r²SCAN-D4//ωB97X-D3(BJ) run on gas-phase SiHCl2CH3 + Al(CH3)3 ligand-exchange product complex before dissociation into SiHCl(CH3)2 and Al(CH3)2Cl, in the singlet electronic state (remark: not checked against measurements) finished: ΔH(298 K) relative to separated reactants = -125.1 kJ mol⁻¹